DFT results

According to r²SCAN+rVV10, tetragonal CaMgGa2 [I-42d, no. 122] has a mass density of 3.25 g cm⁻³, a cohesive energy of 2.56 eV per atom and a DOS at EF of 0.427 per eV per atom.
At the r²SCAN+D4 level, rhombohedral Ta2CN2H2 [R-3m, no. 166] shows a mass density of 10.12 g cm⁻³, a formation energy with respect to competing phases of 161 meV atom⁻¹ and a DOS at EF of 0.18 per eV per atom.
At the r²SCAN+U+rVV10 level, tetragonal vanadium(V) oxide [P4/nmm, no. 129] shows a mass density of 3.48 g cm⁻³ and a formation energy with respect to competing phases of 35 meV atom⁻¹. Measurements on V2O5 (rhombic, Pmmn) find a density of 3.357 g/cm³ (291 K).
At the DFT-r2SCAN level, monoclinic Cu27Pb2Sn24Sb4 [C2/m, no. 12] shows a mass density of 8.17 g cm⁻³, a cohesive energy of 3.45 eV per atom and a DOS at EF of 0.35 per eV per atom.
At the DFT-r2SCAN level, rhombohedral Pd3Se2 [R32, no. 155] shows a mass density of 8.33 g cm⁻³, a formation energy with respect to competing phases of 18 meV atom⁻¹ and a DOS at EF of 0.38 per eV per atom.
At the DFT-r2SCAN level, rhombohedral HfNbB4 [R-3m, no. 166] shows a mass density of 8.80 g cm⁻³, a cohesive energy of 7.13 eV per atom and a DOS at EF of 0.094 per eV per atom.
At the r²SCAN+rVV10 level, monoclinic Cs2MgP2S6 [P21/c, no. 14] shows a mass density of 3.05 g cm⁻³, a formation energy with respect to competing phases of -57 meV atom⁻¹ and a cohesive energy of 3.73 eV per atom.
According to r²SCAN+rVV10, La2O [P4/mmm] has a mass density of 7.16 g cm⁻³, a formation energy with respect to competing phases of 30 meV atom⁻¹, a cohesive energy of 5.83 eV per atom and a DOS at EF of 0.97 per eV per atom.
At the DFT-r2SCAN level, cubic Th2Pd6Be [Fm-3m, no. 225] shows a mass density of 11.56 g cm⁻³, a formation energy with respect to competing phases of 81 meV atom⁻¹, a cohesive energy of 5.26 eV per atom and a DOS at EF of 0.48 per eV per atom.
At the DFT-r2SCAN level, orthorhombic Re6C2N [Cmcm, no. 63] shows a mass density of 18.57 g cm⁻³, a formation energy with respect to competing phases of -3 meV atom⁻¹, a cohesive energy of 7.34 eV per atom and a DOS at EF of 0.24 per eV per atom.
At the DFT-r2SCAN level, orthorhombic CaMg2Pt [Pnma, no. 62] shows a mass density of 5.29 g cm⁻³, a formation energy with respect to competing phases of -13 meV atom⁻¹, a cohesive energy of 3.48 eV per atom and a DOS at EF of 0.52 per eV per atom.
According to DFT-r2SCAN, LiCa4YMg2S8 [C2/m] has a mass density of 2.76 g cm⁻³, a formation energy with respect to competing phases of 30 meV atom⁻¹ and a cohesive energy of 4.71 eV per atom.
At the DFT-r2SCAN level, cubic LaCoSi [P213, no. 198] shows a mass density of 6.33 g cm⁻³, a formation energy with respect to competing phases of 53 meV atom⁻¹, a cohesive energy of 5.03 eV per atom and a DOS at EF of 0.40 per eV per atom.
According to DFT-r2SCAN, tetragonal TlHfO(AsO4) [P41, no. 76] has a mass density of 6.63 g cm⁻³, a formation energy with respect to competing phases of 7 meV atom⁻¹ and a cohesive energy of 5.42 eV per atom.
According to r²SCANh, monoclinic LiMg7Hg7TcSe8S8 [Pm, no. 6] has a mass density of 5.26 g cm⁻³ and a formation energy with respect to competing phases of 129 meV atom⁻¹.
At the DFT-r2SCAN level, tetragonal ordered Ge0.2Si0.8P [P42/m, no. 84] shows a mass density of 2.10 g cm⁻³, a formation energy with respect to competing phases of 37 meV atom⁻¹ and a cohesive energy of 4.07 eV per atom.
At the r²SCAN+rVV10 level, monoclinic aluminum monotelluride [P2/m, no. 10] shows a mass density of 3.96 g cm⁻³, a formation energy with respect to competing phases of 51 meV atom⁻¹ and a cohesive energy of 3.50 eV per atom.
At the DFT-r2SCAN level, tetragonal WIr4Bi [I4/mmm, no. 139] shows a mass density of 17.76 g cm⁻³, a formation energy with respect to competing phases of 84 meV atom⁻¹, a cohesive energy of 6.63 eV per atom and a DOS at EF of 0.35 per eV per atom.
According to r²SCAN+U+rVV10, orthorhombic copper(I) oxide [Cmme, no. 67] has a mass density of 6.12 g cm⁻³ and a formation energy with respect to competing phases of 31 meV atom⁻¹. In experiments on Cu2O (cubic, Pn-3m), the density is 6 g/cm³.
At the DFT-r2SCAN level, monoclinic Ba3PtZrSe2S4 [Cc, no. 9] shows a mass density of 5.32 g cm⁻³, a formation energy with respect to competing phases of 64 meV atom⁻¹ and a cohesive energy of 5.01 eV per atom.
At the revTPSS level, monoclinic Ti2VN3 [C2/m, no. 12] shows a mass density of 5.65 g cm⁻³ and a DOS at EF of 0.44 per eV per atom.
According to DFT-r2SCAN, trigonal Mn2Co3Ga [P-3m1, no. 164] has a mass density of 8.37 g cm⁻³, a formation energy with respect to competing phases of 25 meV atom⁻¹, a cohesive energy of 4.10 eV per atom and a DOS at EF of 0.38 per eV per atom.
According to r²SCAN+rVV10, monoclinic CoSnIrTe2S [P21, no. 4] has a mass density of 9.30 g cm⁻³, a formation energy with respect to competing phases of 125 meV atom⁻¹ and a cohesive energy of 4.30 eV per atom.
At the r²SCANh level, orthorhombic Ti15TeO32 [Fmm2, no. 42] shows a mass density of 4.47 g cm⁻³ and a formation energy with respect to competing phases of 43 meV atom⁻¹.
At the HSEsol level, tetragonal KCu15Ga16Te32 [P-4, no. 81] shows a mass density of 5.89 g cm⁻³ and a formation energy with respect to competing phases of 27 meV atom⁻¹.
According to r²SCAN+rVV10, monoclinic KCa4Hg2TlC16 [C2/m, no. 12] has a mass density of 4.34 g cm⁻³, a formation energy with respect to competing phases of 43 meV atom⁻¹, a cohesive energy of 5.86 eV per atom and a DOS at EF of 0.30 per eV per atom.
According to DFT-r2SCAN, monoclinic Gd12Ga4O23 [Pm, no. 6] has a mass density of 7.62 g cm⁻³ and a formation energy with respect to competing phases of 32 meV atom⁻¹.
According to DFT-r2SCAN, KGdSnO4 [P-421m] has a mass density of 6.02 g cm⁻³, a formation energy with respect to competing phases of 51 meV atom⁻¹ and a cohesive energy of 5.27 eV per atom.
According to DFT-r2SCAN, orthorhombic MgHf2O5 [Cmcm, no. 63] has a mass density of 7.23 g cm⁻³, a formation energy with respect to competing phases of 42 meV atom⁻¹ and a cohesive energy of 7.13 eV per atom.
At the DFT-r2SCAN level, tetragonal ThCu4Al8 [I4/mmm, no. 139] shows a mass density of 5.81 g cm⁻³, a formation energy with respect to competing phases of 14 meV atom⁻¹, a cohesive energy of 4.17 eV per atom and a DOS at EF of 0.36 per eV per atom.
According to DFT-r2SCAN, VSiO(PO4)2 [P-1] has a mass density of 2.62 g cm⁻³, a formation energy with respect to competing phases of 41 meV atom⁻¹ and a cohesive energy of 5.73 eV per atom.
At the r²SCANh level, In16Ga15Si2P31 [Pm] (no spin) shows a mass density of 4.44 g cm⁻³.